First-principles data

layered hexagonal (held flat) GaN with Be on 16.7% of the cation sites and Si on 16.7% of the cation sites (stress-free, one quasi-random Ga32Be8Si8N48 cell) was studied in r2SCAN+rVV10, where its effective coordination number of nitrogen equals 3.2 and its mean interatomic distance from N to its bonded neighbors equals 1.841 Å.
Within r2SCAN+rVV10, layered hexagonal (held flat) AlN with B on 16.7% of the cation sites and Lu on 16.7% of the cation sites (stress-free, one quasi-random Al32B8Lu8N48 cell) is found to have an effective coordination number of nitrogen of 2.7 and a mean interatomic distance from N to its bonded neighbors of 1.749 Å.
Within r2SCAN+rVV10, B/Y co-doped rocksalt AlN with 8.33% B and 8.33% Y on the cation sites (zero stress, one Al40B4Y4N48 special quasirandom structure (SQS)) is found to have an effective coordination number of nitrogen of 4.2 and a mean interatomic distance from N to its bonded neighbors of 1.897 Å.
Within r2SCAN+rVV10, Li/Si co-doped rocksalt GaN with 8.33% Li and 16.7% Si on the cation sites (zero stress, one Ga36Si8Li4N48 special quasirandom structure (SQS)) is found to have an effective coordination number of nitrogen of 5.3 and a mean interatomic distance from N to its bonded neighbors of 2.044 Å.
Ga-Gd codoped zincblende AlN with 4.17% and 4.17% of the cations replaced, respectively (zero stress, one Al44Ga2Gd2N48 special quasirandom structure (SQS)) was studied in r2SCAN+rVV10, where its effective coordination number of nitrogen equals 3.9 and its mean interatomic distance from N to its bonded neighbors equals 1.901 Å.
In-Gd codoped zincblende AlN with 12.5% and 12.5% of the cations replaced, respectively (zero stress, one Al36In6Gd6N48 special quasirandom structure (SQS)) was studied in r2SCAN+rVV10, where its effective coordination number of nitrogen equals 3.6 and its mean interatomic distance from N to its bonded neighbors equals 1.938 Å.
GaN:Mg,Ti (16.7 and 16.7 cat%, respectively), layered hexagonal structure with the layers fixed flat (wz (0001) in-plane lattice, ε∥ = +2%, 1 SQS, Ga32Mg8Ti8N48) was studied in r2SCAN+rVV10, where its effective coordination number of nitrogen equals 3.6 and its mean interatomic distance from N to its bonded neighbors equals 1.930 Å.
Be-Hf codoped zincblende GaN with 4.17% and 4.17% of the cations replaced, respectively (zero stress, one Ga44Be2Hf2N48 special quasirandom structure (SQS)) was studied in r2SCAN+rVV10, where its effective coordination number of nitrogen equals 4.0 and its mean interatomic distance from N to its bonded neighbors equals 1.943 Å.
Within r2SCAN+rVV10, layered hexagonal (held flat) GaN with Zn on 16.7% of the cation sites and Zr on 16.7% of the cation sites (clamped to the wurtzite phase's (0001) plane at +2% biaxial strain, one quasi-random Ga32Zn8Zr8N48 cell) is found to have an effective coordination number of nitrogen of 3.4 and a mean interatomic distance from N to its bonded neighbors of 1.946 Å.
Within r2SCAN+rVV10, Mg/Sn co-doped rocksalt GaN with 16.7% Mg and 16.7% Sn on the cation sites (zero stress, one Ga32Mg8Sn8N48 special quasirandom structure (SQS)) is found to have an effective coordination number of nitrogen of 5.8 and a mean interatomic distance from N to its bonded neighbors of 2.141 Å.